Calculated properties

| formula | symmetry | system | functional | result |
|---|---|---|---|---|
| Tl4Ga4SSe7 | Pm | +1% (001) biaxial strain | vdW-DF-C09 | cell volume per atom 27.8 Å³ per atom |
| Be4Se3S | P-43m | - | LDA | calculated direct band gap 2.592 eV |